Computed values

DFT-PBEsol gives Ag3Au3InSn in P-6m2, no. 187 (3 + 3 superlattice) an E_form of -0.09 eV atom⁻¹.
SevenNet-l3i5 (machine-learned potential) gives La2MnCoGe2 in P-4m2 an E_form of -0.57 eV atom⁻¹.
SevenNet-l3i5 (machine-learned potential) gives Cu2ScGaO4 in P-3m1 (1 + 1 superlattice) an E_form of -1.83 eV atom⁻¹.
optB86b-vdW gives GaIn3S2SeTe in P3m1, no. 156 (2 + 2 superlattice) (remark: doubtful: it includes the strain energy of another functional's geometry) an E_form of -0.48 eV atom⁻¹.